Calculated properties

At the r²SCAN level, the recoil ejection of SiBr3 from the surface of surface formed when 10.2 Br atoms per nm² are added to clean Si(100) with p(2×2) dimer buckling (SiBr3 group with 1 Si–Si back-bond and its Si at 1.15 Å below the outermost atom, launched as a whole along the outward normal, 1.18 nm² surface cell, T = 0 K) shows a length of its Si-Si bond to the surface (before the kick) of 2.44 Å, a mean Si-Br bond length within the group (before the kick) of 2.22 Å and a total Bader charge of the group (before the kick) of -0.10 e.